Simulation summary

## tungsten mononitride (Pm-3m, no. 221), Sc_W defect, chemical potentials bounded by the elemental phases or spontaneous vacancy formation, competing compounds not considered
r2SCAN results
remark: not checked against measurements
solution energy (W-rich, Sc from bulk Sc): -0.82 eV
solution energy (N-rich, Sc from bulk Sc): -1.78 eV

## an extra Ti atom in amorphous AlN, charge +2, Fermi level at mid-gap, mean over cells' lowest sites
DD-PBE0 on r2SCAN geometries results
remark: not checked against measurements; a learned potential made the glass
solution energy (against a free Ti atom): -4.40 eV

## V2N (P-31m), Ag on N's site, the lowest of the inequivalent sites, rich limits set by the pure elements or spontaneous vacancies, ignoring other compounds
PBEsol on r2SCAN geometries results
remark: not checked against measurements
solution energy (V-rich, Ag from bulk Ag): 5.71 eV
solution energy (N-rich, Ag from bulk Ag): 9.08 eV

## amorphous TiSi2O6, one triplet O2 molecule, at one cell's lowest site, centred 3.2 Å from the nearest atom of the undisturbed glass, closest contact O to Ti 2.95 Å
PBE0-D3(BJ) on r2SCAN+rVV10 geometries results
remark: not checked against measurements; a learned potential made the glass; bonds of the glass change; the search can miss sites where the gas takes an electron or reacts
solution energy (from the free gas, negative if bound): -0.13 eV

## OsAl (Pm-3m, no. 221), La_Os defect
r2SCAN results
remark: not checked against measurements
solution energy (against bulk La and bulk Os): 3.14 eV

## purple gold (Fm-3m, no. 225), Mn_Au defect, chemical potentials bounded by the elemental phases or spontaneous vacancy formation, competing compounds not considered
PBEsol on r2SCAN geometries results
remark: not checked against measurements
solution energy (Au-rich, Mn from bulk Mn): 2.18 eV
solution energy (Al-rich, Mn from bulk Mn): 0.82 eV

## Pd2Si (P-62m), Nb on Pd's site, the lowest of the inequivalent sites
optB86b-vdW on r2SCAN geometries results
remark: not checked against measurements
solution energy (against bulk Nb and bulk Pd): 0.91 eV

## an extra W atom in organosilicate glass (SiCOH) with CH2 as a quarter of its bridges, charge 0, mean over cells' lowest sites
r2SCAN results
remark: not checked against measurements; the glass is a bond-switching model
solution energy (against bulk W): 4.80 eV
solution energy (against a free W atom): -3.13 eV

## zirconium diboride (P6/mmm, no. 191), Os_B defect
optB86b-vdW on r2SCAN geometries results
remark: not checked against measurements; may not be converged with the cell's size
solution energy (against bulk Os and bulk B): 6.47 eV

## Ti2CN (I41/amd, no. 141), Cd_N defect, ordered alloy
RPBE on r2SCAN geometries results
remark: not checked against measurements
solution energy (against bulk Cd and N2): 8.13 eV

## Ta interstitial in a-Cu50Zr50, atom relaxed after insertion at the largest voids, unweighted mean over sites
r2SCAN results
remark: not checked against measurements; a learned potential made the glass
solution energy (against bulk Ta): 1.21 eV
solution energy at the easiest hop's saddle (against bulk Ta): 2.09 eV

## Zr2Al2O7 (amorphous), one H2 molecule, lowest-energy site in one cell, centered 2.08 Å from the nearest atom of the pristine glass, shortest contact H–O 1.94 Å
PBE0-D3(BJ) on r2SCAN+rVV10 geometries results
remark: not checked against measurements; a learned potential made the glass; for the intact gas, which may also react with the glass
solution energy (from the free gas, negative if bound): 0.27 eV

## Mo3Si (Pm-3n), Al on Mo's site
RPBE on r2SCAN geometries results
remark: not checked against measurements
solution energy (against bulk Al and bulk Mo): 0.90 eV

## tantalum hemicarbide (P-3m1, no. 164), Na_i defect
optB86b-vdW on r2SCAN geometries results
remark: not checked against measurements
solution energy (against bulk Na): 8.27 eV

## ZrSiO4 (amorphous), one Ne atom, lowest-energy site in one cell, centered 2.55 Å from the nearest atom of the pristine glass, shortest contact Ne–O 2.64 Å
r2SCAN on r2SCAN+rVV10 geometries results
remark: not checked against measurements; a learned potential made the glass
solution energy (from the free gas, negative if bound): 0.04 eV

## iridium dioxide (P42/mnm, no. 136), V_Ir–B complex, B with 3 O neighbors, incl. vacancy formation, μ_B from α-B, μ_Ir from elemental Ir
PBEsol on rescaled r2SCAN geometries results
remark: not checked against measurements
solution energy (without zero-point energy): -1.49 eV